Computed values

[HSE06 on r2SCAN geometries] low-density amorphous InGaZnO4 (4.75 g/cm³), Zn atom (bonded to 4 O; 3.64 Å from the defect) at interstitial H (charge -1; as H on metal; nearest metals Ga at 1.7 Å, Zn at 1.7 Å, Zn at 3.4 Å, In at 3.6 Å and Zn at 3.6 Å) (remark: such values missed their lab check; a learned potential made the glass; usually not the lowest form at this charge): ⁶⁷Zn quadrupole coupling C_Q (eQV_zz/h) = -8.3 MHz
[HSE06 on r2SCAN geometries] amorphous Ga-Zn oxide (Ga:Zn = 1:2), Zn atom (bonded to 3 O; to 4 O without the defect; 1.52 Å from the defect) at an O vacancy (charge 0; the missing O was bonded to 1 Ga and 3 Zn; nearest metals Zn at 1.5 Å, Ga at 1.7 Å, Zn at 2.0 Å, Zn at 3.1 Å and Zn at 3.2 Å) (remark: such values missed their lab check; a learned potential made the glass): ⁶⁷Zn quadrupole coupling C_Q (eQV_zz/h) = 35.3 MHz